c-Ge (Fd-3m) at a substitutional Te doping level of 2.0×10²⁰ cm⁻³ (atomic fraction 0.463%), neutral dopants arranged periodically, fixed undoped r2SCAN cell, without spin-orbit interaction, E<sub>c</sub> evaluated at L; DFT-r2SCAN (remark: not checked against measurements; its carriers are neither clearly free nor bound); Te contribution to the conduction band minimum: 1.4 %; energy of the minority-spin conduction band edge relative to the majority-spin edge: 0.004 eV